[r²SCAN ΔSCF on r²SCAN+rVV10 geometries] unpassivated germanium (100) in the p(2×2) tilted-dimer structure, S atom (bonded to 2 H, and to Ge of the surface) of intact adsorbed H2S, 0.78 nm⁻² coverage (remark: not checked against measurements; less sure, as electrons probably drifted into a level that the hole pulls down): S 2p3/2 CLS relative to S coordinated to 2 H in an isolated H2S molecule = -0.96 eV, final-state term of ΔBE(S 2p3/2) vs. gas-phase H2S (reference S bonded to 2 H) = -3.20 eV
[PBEsol ΔSCF on r²SCAN+rVV10 geometries] (2×2) adatom and rest-atom reconstruction of bare Si(111), S atom (in C2H5S; bonded to C, and to Si of the surface) of reacted EtSH (split into C2H5S (on Si) and H (on Si)), 0.65 nm⁻² coverage (remark: not checked against measurements; the real surface's full reconstruction is left out; other products may be lower): S 2p3/2 core-level shift (CLS) referenced to S bonded to H and C in gas-phase C2H5SH = -2.40 eV
[PBEsol ΔSCF on r²SCAN+rVV10 geometries] clean hexagonal La2O3(0001), S atom (in F4S; bonded to 4 F) of reacted SF6 (split into F4S (on La) and 2 × F (on La)), 0.83 nm⁻² coverage (remark: not checked against measurements; other products may be lower; a little less sure, as it converged slowly): S 2p3/2 CLS relative to S coordinated to 6 F in an isolated SF6 molecule = -5.41 eV
[r²SCAN ΔSCF on r²SCAN+rVV10 geometries] pristine monoclinic ZrO2(-111), S atom (bonded to H and C, and to Zr of the surface; donating an H bond to O) of intact adsorbed BuSH, 0.75 nm⁻² coverage (remark: not checked against measurements; at best metastable, as a reacted form is lower): core-level S 2p3/2 binding-energy shift (relative to S bonded to H and C in gaseous BuSH) = -0.73 eV, initial-state part of the S 2p3/2 shift (relative to S bonded to H and C in gaseous BuSH) = 0.92 eV, final-state (screening) part of the S 2p3/2 shift (relative to S bonded to H and C in gaseous BuSH) = -1.65 eV